Simulation summary

According to HSE06, Ni_Sb in A7 Sb (1/32 substitution) has a substitutional energy of 1.21 eV.
According to HSE06, S substituting for As (site 2 of 6) in In6GaPAs6 (Cm) (1 in 18) (remark: doubtful) has a substitutional energy of 0.25 eV.
According to HSE06, a (110) film of K2CuO2 (about 11 Å thick (on the ordered crystal's own axes), with Hg for the outermost Cu) (remark: doubtful) has an EA of 2.90 eV.
At the r2SCAN+SOC level, a (110)-oriented surface of tetragonal TaNb₂Mo₃ (P4/mmm) (film thickness 9.0 Å) shows a calculated electronic band gap of 0.00 eV.
According to HSE06, a (110) film of Zr3Ti2Zn (about 9 Å thick, with Hf for the outermost Ti) has a calculated electronic band gap of 0.00 eV.
At the HSE06 level, a (001)-oriented surface of K2NiF4-type Ca₂SiO₄ (film thickness 17.4 Å) shows an ionisation energy of 4.79 eV.
At the PBEsol level, Cu substituting for Zn in RuZn6 (Fm-3m) (1 in 24) shows a N(E) within ~0.4 eV of E_F of 0.340 states/eV per atom.
At the rev-vdW-DF2 level, hexagonal HfTiN₂ (P6₃/mmc) shows a N(E) within ~0.4 eV of E_F of 0.137 states/eV per atom.